With DFT-PBEsol, we obtain for the C_i^{×} defect in AcCN2F (P21/m) (40 atoms per supercell, pure elements as reference) a defect formation energy of 4.2 eV.

With DFT-r2SCAN, we obtain for a neutral Pt vacancy (site 2 of 3) in FeCo4Pt5 (Pmmm) (40-atom cell, from the pure elements) a defect formation energy of 2.1 eV.

With r2SCAN+D3(BJ)-ATM, we obtain for the V_Al^{×} defect in Y3Al2 (P4/mbm) (supercell size: 30 atoms, chemical potential limit: Y-rich) a defect formation energy of 0.9 eV.

Calculations on a neutral Cu-on-Bi antisite (8-fold site) in CuTi2Bi3 (P-4m2) (24-atom cell, from the pure elements) with MACE-MPA-0 (machine-learned potential) yield a defect formation energy of 1.1 eV.